DFT results

Crystal  Case  Theory  Remark  Result
amorphous Ga-Zn oxide (Ga:Zn = 2:1)  O atom (bonded to 3 Ga; 3.07 Å from the defect) at interstitial H (charge -1; as a hydroxyl; nearest metals Ga at 2.4 Å, Zn at 2.7 Å, Ga at 2.7 Å, Ga at 3.0 Å and Zn at 3.1 Å)  DFT (r2SCAN)  such values missed their lab check; a learned potential made the glass; metals trap two of the electrons  nuclear quadrupole coupling constant C_Q of ¹⁷O 4.14 MHz; electric-field-gradient (EFG) asymmetry η 0.64
amorphous InGaZnO_x (In/Ga/Zn molar ratio 2/1/3)  O atom (bonded to 2 Ga and 1 Zn at 1.86 to 1.93 Å), defect-free, quenched sample 4  DFT (r2SCAN)  such values missed their lab check; a learned potential made the glass  nuclear quadrupole coupling constant C_Q of ¹⁷O 5.70 MHz; electric-field-gradient (EFG) asymmetry η 0.73
non-crystalline In-Zn oxide of metal composition In:Zn = 5:1  O atom (bonded to 4 In at 2.07 to 2.41 Å), defect-free, quenched sample 5  HSE06 on r2SCAN geometries  such values missed their lab check; a learned potential made the glass; the sign means little, as η is near 1  nuclear quadrupole coupling constant C_Q of ¹⁷O 2.85 MHz
amorphous In-Zn oxide (In:Zn = 2:1)  O atom (bonded to 2 In and 1 Zn at 1.98 to 2.25 Å), defect-free, quenched sample 7  HSE06 on r2SCAN geometries  such values missed their lab check; a learned potential made the glass  nuclear quadrupole coupling constant C_Q of ¹⁷O 3.94 MHz
non-crystalline In-Ga oxide of metal composition In:Ga = 1:1  O atom (bonded to 3 In and 1 Ga; 3.43 Å from the defect) at interstitial H (charge +1; as a hydroxyl; nearest metals In at 2.7 Å, In at 2.7 Å, In at 2.8 Å, Ga at 3.0 Å and Ga at 3.4 Å)  HSE06 on r2SCAN geometries  such values missed their lab check; a learned potential made the glass; the sign means little, as η is near 1  nuclear quadrupole coupling constant C_Q of ¹⁷O 2.85 MHz
non-crystalline In-Ga oxide of metal composition In:Ga = 3:1  O atom (bonded to 4 In at 2.12 to 2.39 Å), defect-free, quenched sample 5  HSE06 on r2SCAN geometries  such values missed their lab check; a learned potential made the glass  nuclear quadrupole coupling constant C_Q of ¹⁷O 1.27 MHz
non-crystalline In-Ga oxide of metal composition In:Ga = 1:5  O atom (bonded to 3 Ga at 1.84 to 1.97 Å), defect-free, quenched sample 3  DFT (r2SCAN)  such values missed their lab check; a learned potential made the glass  nuclear quadrupole coupling constant C_Q of ¹⁷O 5.26 MHz; electric-field-gradient (EFG) asymmetry η 0.64
non-crystalline Ga-Zn oxide of metal composition Ga:Zn = 1:5  O atom (bonded to 4 Zn; 2.75 Å from the defect) at an O vacancy holding one H (charge -1; as H on metal; the missing O was bonded to 4 Zn; nearest metals Zn at 1.9 Å, Zn at 2.0 Å, Zn at 2.1 Å, Zn at 2.2 Å and Zn at 3.4 Å)  HSE06 on r2SCAN geometries  such values missed their lab check; a learned potential made the glass; it may ionize in a larger cell; metals trap two of the electrons, and in HSE06 such forms are almost never as stable as charge +1  nuclear quadrupole coupling constant C_Q of ¹⁷O 1.72 MHz
amorphous In-Ga-Zn oxide (In:Ga:Zn = 4:1:1)  O atom (neighbours Zn at 1.96 Å (which has 4 O), In at 2.11 Å (5 O), In at 2.15 Å (4 O), In at 2.40 Å (5 O); 2.64 Å from the defect) at an O vacancy holding two H (charge 0; as two H on metals; the missing O was bonded to 3 In and 1 Zn; nearest metals In at 2.2 Å, Zn at 2.2 Å, In at 2.3 Å, In at 2.5 Å and Ga at 3.2 Å)  LAK on r2SCAN geometries  such values missed their lab check; a learned potential made the glass  nuclear quadrupole coupling constant C_Q of ¹⁷O 2.33 MHz; electric-field-gradient (EFG) asymmetry η 0.58
non-crystalline In-Ga oxide of metal composition In:Ga = 1:2  O atom (bonded to 3 Ga; 2.36 Å from the defect) at an O vacancy (charge 0; the missing O was bonded to 3 Ga; nearest metals Ga at 1.5 Å, Ga at 1.5 Å, Ga at 2.4 Å, Ga at 3.0 Å and Ga at 3.0 Å)  DFT (r2SCAN)  such values missed their lab check; a learned potential made the glass  nuclear quadrupole coupling constant C_Q of ¹⁷O 6.36 MHz; electric-field-gradient (EFG) asymmetry η 0.41
amorphous In-Ga oxide (In:Ga = 2:1)  O atom (bonded to 4 In; 3.95 Å from the defect) at an O vacancy (charge +2; the missing O was bonded to 4 In; nearest metals In at 2.3 Å, In at 2.3 Å, In at 2.5 Å, In at 2.7 Å and Ga at 3.8 Å)  DFT (r2SCAN)  such values missed their lab check; a learned potential made the glass  nuclear quadrupole coupling constant C_Q of ¹⁷O -2.44 MHz; electric-field-gradient (EFG) asymmetry η 0.73
amorphous Ga-Zn oxide (Ga:Zn = 1:2)  O atom (bonded to 1 Ga and 3 Zn at 1.86 to 2.09 Å), defect-free, quenched sample 4  DFT (r2SCAN)  such values missed their lab check; a learned potential made the glass  nuclear quadrupole coupling constant C_Q of ¹⁷O -2.79 MHz; electric-field-gradient (EFG) asymmetry η 0.24
amorphous In-Ga-Zn oxide (In:Ga:Zn = 3:1:1)  O atom (bonded to 3 In and 1 Zn at 1.93 to 2.22 Å), defect-free, quenched sample 5  HSE06 on r2SCAN geometries  such values missed their lab check; a learned potential made the glass  nuclear quadrupole coupling constant C_Q of ¹⁷O -2.21 MHz
amorphous In-Zn oxide (In:Zn = 1:2)  O atom (bonded to 1 In and 3 Zn; 1.90 Å from the defect) at interstitial H (charge -1; as a hydroxyl; nearest metals Zn at 2.4 Å, Zn at 2.5 Å, Zn at 2.5 Å, Zn at 2.5 Å and In at 3.1 Å)  DFT (r2SCAN)  such values missed their lab check; a learned potential made the glass; it may ionize in a larger cell; metals trap two of the electrons, and in HSE06 such forms are almost never as stable as charge +1; includes a lasting rearrangement of the glass  nuclear quadrupole coupling constant C_Q of ¹⁷O 3.34 MHz; electric-field-gradient (EFG) asymmetry η 0.50
amorphous In-Ga-Zn oxide (In:Ga:Zn = 5:1:6)  O atom (neighbours Zn at 1.85 Å (which has 3 O), Ga at 1.85 Å (4 O), Zn at 2.00 Å (4 O), Zn at 2.40 Å (4 O); 3.93 Å from the defect) at an O vacancy (charge +2; the missing O was bonded to 1 In and 3 Zn; nearest metals Zn at 2.2 Å, In at 2.3 Å, Zn at 2.3 Å, Zn at 2.9 Å and Zn at 3.7 Å)  HSE06 on r2SCAN geometries  such values missed their lab check; a learned potential made the glass; includes a lasting rearrangement of the glass  nuclear quadrupole coupling constant C_Q of ¹⁷O -3.35 MHz; electric-field-gradient (EFG) asymmetry η 0.36
amorphous InGaZnO_x (In/Ga/Zn molar ratio 3/1/2)  O atom (bonded to 2 In and 2 Zn; 3.24 Å from the defect) at interstitial H (charge +1; as a hydroxyl; nearest metals Zn at 2.3 Å, Zn at 2.5 Å, Zn at 2.8 Å, Ga at 3.1 Å and Zn at 3.1 Å)  DFT (r2SCAN)  such values missed their lab check; a learned potential made the glass; the sign means little, as η is near 1  nuclear quadrupole coupling constant C_Q of ¹⁷O -1.76 MHz; electric-field-gradient (EFG) asymmetry η 0.91
am-In2O3  O atom (bonded to 4 In; 3.49 Å from the defect) at interstitial H (charge -1; as H on metal; nearest metals In at 1.9 Å, In at 2.8 Å, In at 2.8 Å, In at 3.1 Å and In at 3.5 Å)  LAK on r2SCAN geometries  such values missed their lab check; a learned potential made the glass; usually not the lowest form at this charge  nuclear quadrupole coupling constant C_Q of ¹⁷O 2.19 MHz
amorphous InGaZnO_x (In/Ga/Zn molar ratio 1/4/1)  O atom (bonded to 2 Ga and 1 Zn; 2.98 Å from the defect) (the lower in coupling of 2 such) at an O vacancy holding one H (charge +1; as H on metal; the missing O was bonded to 2 Ga and 1 Zn; nearest metals Ga at 1.9 Å, Ga at 1.9 Å, Zn at 2.3 Å, Zn at 3.6 Å and Zn at 3.7 Å)  DFT (r2SCAN)  such values missed their lab check; a learned potential made the glass  nuclear quadrupole coupling constant C_Q of ¹⁷O 4.73 MHz; electric-field-gradient (EFG) asymmetry η 0.30
amorphous In-Ga-Zn oxide (In:Ga:Zn = 1:3:6)  O atom (bonded to 1 In, 1 Ga and 1 Zn; 3.83 Å from the defect) at an O vacancy holding one H (charge +1; as H on metal; the missing O was bonded to 1 In, 1 Ga and 2 Zn; nearest metals Zn at 1.9 Å, Zn at 2.0 Å, Ga at 2.4 Å, In at 2.4 Å and Zn at 2.9 Å)  HSE06 on r2SCAN geometries  such values missed their lab check; a learned potential made the glass  nuclear quadrupole coupling constant C_Q of ¹⁷O 5.55 MHz
amorphous InGaZnO_x (In/Ga/Zn molar ratio 2/3/1)  O atom (bonded to 2 In and 1 Ga; 3.38 Å from the defect) at an O vacancy (charge +2; the missing O was bonded to 1 In, 1 Ga and 1 Zn; nearest metals Zn at 2.3 Å, In at 2.4 Å, Ga at 2.6 Å, In at 3.0 Å and In at 3.2 Å)  DFT (r2SCAN)  such values missed their lab check; a learned potential made the glass; includes a lasting rearrangement of the glass  nuclear quadrupole coupling constant C_Q of ¹⁷O 2.89 MHz; electric-field-gradient (EFG) asymmetry η 0.66
amorphous In-Zn oxide (In:Zn = 1:1)  O atom (bonded to 3 In and 1 Zn; 3.00 Å from the defect) at an O vacancy (charge +2; the missing O was bonded to 2 In and 2 Zn; nearest metals Zn at 2.1 Å, In at 2.3 Å, Zn at 2.5 Å, In at 3.0 Å and In at 3.6 Å)  LAK on r2SCAN geometries  such values missed their lab check; a learned potential made the glass; includes a lasting rearrangement of the glass; the sign means little, as η is near 1  nuclear quadrupole coupling constant C_Q of ¹⁷O -3.08 MHz
low-density amorphous InGaZnO4 (5.53 g/cm³)  O atom (bonded to 1 In, 1 Ga and 1 Zn; 3.44 Å from the defect) at an O vacancy (charge +2; the missing O was bonded to 1 In, 1 Ga and 2 Zn; nearest metals Zn at 1.5 Å, Ga at 2.3 Å, In at 2.4 Å, Ga at 3.2 Å and Zn at 3.3 Å)  HSE06 on r2SCAN geometries  such values missed their lab check; a learned potential made the glass  nuclear quadrupole coupling constant C_Q of ¹⁷O 5.88 MHz
amorphous InGaZnO_x (In/Ga/Zn molar ratio 3/2/1)  O atom (bonded to 2 In and 1 Ga at 1.85 to 2.10 Å), defect-free, quenched sample 5  DFT (r2SCAN)  such values missed their lab check; a learned potential made the glass  nuclear quadrupole coupling constant C_Q of ¹⁷O 5.58 MHz; electric-field-gradient (EFG) asymmetry η 0.30
amorphous In-Ga-Zn oxide (In:Ga:Zn = 2:1:1)  O atom (bonded to 2 In and 1 Zn; 3.44 Å from the defect) at an O vacancy with one H 3.4 Å away (charge -1; as H on metal; the missing O was bonded to 3 In and 1 Zn; the metals nearest to the vacant site are Ga at 1.6 Å, In at 1.7 Å, In at 2.4 Å, Zn at 3.0 Å and In at 3.6 Å)  LAK on r2SCAN geometries  such values missed their lab check; a learned potential made the glass; metals trap two of the electrons, and in HSE06 such forms are almost never as stable as charge +1  nuclear quadrupole coupling constant C_Q of ¹⁷O 3.80 MHz